Computed values

D022 VNi3 was studied in N12, where its electronic DOS in a window of about ±0.2 eV centered on the Fermi energy equals 0.692 states/eV per atom and its ⟨vF⟩ equals 2.712 10⁵ m/s.